DFT results

crystal & symmetry & functional & shear elastic modulus [GPa] & Young's modulus E [GPa] \\
\hline
CaBiGaB2O7 & Cmm2 & r2SCAN meta-GGA & 76 & 195 \\